AgGdOSe (space group #100), recoil-free γ-ray resonance absorption by gadolinium-155 / r2SCAN meta-GGA / ⟨δ⟩ relative to the SmPd₃ source: 0.53 mm/s
Tc₂Gd₅O₁₂ (space group #12), recoil-free γ-ray resonance absorption by gadolinium-155 / r2SCAN meta-GGA / ⟨δ⟩ relative to the SmPd₃ source: 0.52 mm/s
Ni₃Gd (space group #166), recoil-free γ-ray resonance absorption by gadolinium-155 / r2SCAN meta-GGA / ⟨δ⟩ relative to the SmPd₃ source: 0.09 mm/s
Gd₄Si₃S₁₂ (space group #14), recoil-free γ-ray resonance absorption by gadolinium-155 / r2SCAN meta-GGA / ⟨δ⟩ relative to the SmPd₃ source: 0.60 mm/s
Gd₄Li₄Rb₂S₉ (space group #12), recoil-free γ-ray resonance absorption by gadolinium-155 / r2SCAN meta-GGA / ⟨δ⟩ relative to the SmPd₃ source: 0.51 mm/s
FeGd₄O₄Se₄ (space group #12), recoil-free γ-ray resonance absorption by gadolinium-155 / r2SCAN meta-GGA / ⟨δ⟩ relative to the SmPd₃ source: 0.53 mm/s
MnGd₃B₇ (space group #63), recoil-free γ-ray resonance absorption by gadolinium-155 / r2SCAN meta-GGA / ⟨δ⟩ relative to the SmPd₃ source: 0.38 mm/s
W₂Gd₂O₉ (space group #63), recoil-free γ-ray resonance absorption by gadolinium-155 / r2SCAN meta-GGA / ⟨δ⟩ relative to the SmPd₃ source: 0.60 mm/s
Bi₅Gd₉O₅ (space group #85), recoil-free γ-ray resonance absorption by gadolinium-155 / r2SCAN meta-GGA / ⟨δ⟩ relative to the SmPd₃ source: 0.57 mm/s
Gd₄Ba₃O₉ (space group #155), recoil-free γ-ray resonance absorption by gadolinium-155 / r2SCAN meta-GGA / ⟨δ⟩ relative to the SmPd₃ source: 0.44 mm/s
Mo₄Gd₄O₁₁ (space group #55), recoil-free γ-ray resonance absorption by gadolinium-155 / r2SCAN meta-GGA / ⟨δ⟩ relative to the SmPd₃ source: 0.54 mm/s
Pd₃Gd₇ (space group #186), recoil-free γ-ray resonance absorption by gadolinium-155 / r2SCAN meta-GGA / ⟨δ⟩ relative to the SmPd₃ source: 0.08 mm/s
Gd₄GeO₈ (space group #62), recoil-free γ-ray resonance absorption by gadolinium-155 / r2SCAN meta-GGA / ⟨δ⟩ relative to the SmPd₃ source: 0.51 mm/s
GdAl₃(BO₃)₄ (gadolinium aluminum borate) (space group #5), recoil-free γ-ray resonance absorption by gadolinium-155 / r2SCAN meta-GGA / ⟨δ⟩ relative to the SmPd₃ source: 0.54 mm/s
Gd3Sn7 (space group Cmmm), 155Gd Mössbauer spectrum / r2SCAN meta-GGA / ⟨δ⟩ relative to the SmPd₃ source: 0.60 mm/s
GaGd₂SbO₇ (space group #74), recoil-free γ-ray resonance absorption by gadolinium-155 / r2SCAN meta-GGA / ⟨δ⟩ relative to the SmPd₃ source: 0.56 mm/s